Simulation summary

We ran r²SCAN on Cs$_{2}$K$_{2}$Au [#123] (remark: the magnetic order is undecided) and found that its maximum local magnetic moment is 0.02 μB, its μ_0M_s is 0.01 T and its abs((N_↑ − N_↓)/(N_↑ + N_↓)) at E$_{F}$ is 20 %.
We ran r²SCAN on BaSr$_{2}$(PO$_{4}$)$_{2}$ [#166] and found that its D$_{calc}$ is 4.81 g/cm³, its E$_{hull}$ (compound itself excluded from the hull) is 13 meV per atom and its cohesive energy per atom is 5.85 eV per atom.
We ran r²SCAN on delta-WN (10$\bar{1}$1) and found that its E$_{surf}$ is 1.57 J/m2.
When Nb5Al3 [I4/mcm] is calculated with r2SCAN+rVV10, the equilibrium crystal shape (ECS) elongation is 1, the flatness of the Wulff polyhedron is 1.022, the percentage of total facet area from the dominant form in the equilibrium morphology is 31 %, the mean specific surface energy of the Wulff polyhedron is 2.54 J/m2, the formation energy E$_{f}$ of 5 nm NPs is 0.026 eV per atom and the degree of sphericity of the equilibrium crystal habit is 0.98.
When CdGa$_{4}$Sb$_{4}$S [#160] is calculated with r²SCAN, the atomic volume is 28.2 A^3/atom.
When a Se$_\text{i}$ center in V$_{2}$C [#60] is calculated with r²SCAN (remark: with the framework broken), the binding energy of a single interstitial Se atom is -2.71 eV.
When AgBiW$_{2}$O$_{8}$ [#12] is calculated with r²SCAN, the electronic contribution to the dielectric constant from r2SCAN is 5.20.
We ran r²SCAN on Sc$_{12}$Zr$_{24}$C$_{24}$N$_{12}$F [#146] (no spin) and found that its atomic volume is 12.7 A^3/atom.
When Pr$_{3}$Cu$_{4}$Si$_{4}$ [#71] is calculated with r²SCAN, the heat of formation is -0.57 eV per atom.
We ran r2SCAN+rVV10 on Na$_{2}$MgAlF$_{7}$ [#74] and found that its shear modulus is 47 GPa and its modulus of elasticity in tension is 116 GPa.
We ran r²SCAN on BaNi2Cu3 [Cmcm] and found that its atomic volume is 16.4 A^3/atom.
When CaZrTeO$_{6}$ [#149] is calculated with r2SCAN+rVV10, the shear modulus is 52 GPa and the modulus of elasticity in tension is 134 GPa.
We ran r²SCAN on MnSc7V8O32 [P1] (remark: the magnetic order is undecided) and found that its maximum local magnetic moment is 3.30 μB, its μ_0M_s is 0.09 T and its magnetic energy difference ΔE = E$_{other}$ − E$_{FM}$ (lowest-energy other order) is 0.0 meV per magnetic atom.
When ordered Sr$_{0.5}$Ca$_{0.5}$O$_{2}$ (10$\bar{1}$) [#5] is calculated with the study of adsorption in HSE06 (starting from r2SCAN's structures), the HSE06-calculated fluorine adsorption energy ΔE_F is 0.70 eV.
We ran r2SCAN+rVV10 on LaPd$_{2}$Sb$_{2}$ (102) [#129] and found that its E$_{vac}$ − E$_{F}$ is 4.03 eV.
We ran r²SCAN on NbH [#67] (remark: with most of the surface rearranged) and found that its equilibrium crystal shape (ECS) elongation is 1.03, its flatness of the Wulff polyhedron is 1.03, its percentage of total facet area from the dominant form in the equilibrium morphology is 50 %, its mean specific surface energy of the Wulff polyhedron is 1.74 J/m2, its formation energy E$_{f}$ of 5 nm NPs is -0.061 eV per atom and its degree of sphericity of the equilibrium crystal habit is 0.93.
We ran r2SCAN+rVV10 on La5Sb4S [I4/m] and found that its magnetization M is 0.00 Bohr magnetons per atom.
We ran r2SCAN+U on NaV$_{2}$O$_{4}$ [#15] (remark: the magnetic order is undecided) and found that its maximum local magnetic moment is 1.17 μB, its μ_0M_s is 0.42 T and its magnetic energy difference ΔE = E$_{other}$ − E$_{FM}$ (lowest-energy other order) is 0.0 meV per magnetic atom.
When CaPd$_{5}$As$_{2}$ (100) [#71] is calculated with r²SCAN, the E$_{surf}$ is 1.04 J/m2.
We ran r²SCAN on LuZrN$_{2}$ [#166] and found that its K$_{0}$ is 227 GPa.
When a Si$_\text{Mg}$ center in MgZn$_{2}$Se$_{3}$ [#9] is calculated with the study of a defect in HSE06 (with r2SCAN's lattice and size correction), the HSE06 donor charge transition level below the conduction band minimum is 0.87 eV and the HSE06 depth of the defect's deepest level from the nearer band edge is 0.87 eV.
We ran HSEsol on orthorhombic ZnSnN2 [Pna21] and found that its theoretical direct band gap is 1.43 eV, its theoretical fundamental gap including spin–orbit effects is 1.43 eV, its D$_{calc}$ is 6.71 g/cm³ and its E$_{hull}$ (compound itself excluded from the hull) is -63 meV per atom.
We ran the study of adsorption in HSE06+D4 (starting from r2SCAN's structures) on chalcopyrite CdGeP$_{2}$ (100) and found that its oxygen adsorption energy E$_{ads}$ at the HSE06-D4 level is -0.28 eV, its sulfur adsorption energy E$_{ads}$ at the HSE06-D4 level is -1.41 eV and its E$_{ads}$(O) − E$_{ads}$(S) (HSE06+D4) is 1.13 eV.
When Fe$_{2}$Si [#164] is calculated with r²SCAN, the maximum local magnetic moment is 2.83 μB, the μ_0M_s is 0.00 T, the abs((N_↑ − N_↓)/(N_↑ + N_↓)) at E$_{F}$ is 0.00 % and the magnetic energy difference ΔE = E$_{other}$ − E$_{FM}$ (lowest-energy other order) is -27 meV per magnetic atom.
When Ba$_{5}$Hf$_{4}$S$_{13}$ [#139] is calculated with HSE06, the theoretical direct band gap is 1.77 eV and the theoretical fundamental gap including spin–orbit effects is 1.38 eV.
We ran HSE06 on CdZnGe2Sb4 [I-4] and found that its theoretical E$_{gap}$ is 0.25 eV.
We ran r²SCAN on Y$_{2}$Sc$_{2}$Ge$_{2}$O [#139] (no spin) and found that its K$_{0}$ is 98 GPa.
We ran r²SCAN on Ca$_{2}$AsO$_{3}$N [#62] and found that its theoretical E$_{gap}$ is 3.48 eV.
We ran r²SCAN on GdAlSi [#109] and found that its D$_{calc}$ is 5.70 g/cm³, its E$_{hull}$ (compound itself excluded from the hull) is -42 meV per atom, its cohesive energy per atom is 4.76 eV per atom and its N(E$_{F}$) is 0.08 per eV per atom.
When Cu3AsSe3S [Cm] is calculated with HSE06, the theoretical E$_{gap}$ is 0.52 eV.
When a Ge$_\text{S}$ center in ordered GeSe$_{0.5}$S$_{0.5}$ [#26] is calculated with the study of a defect (r2SCAN+rVV10, against HSE06's band edges), the defect formation energy (DFE) with E$_{F}$ at the center of the band gap, under defect-favoring growth conditions is 1.58 eV.
When B2 IrAl (110) [#221] (slab: large) is calculated with RPBE, the E$_{ads}$(O) from RPBE is 0.04 eV.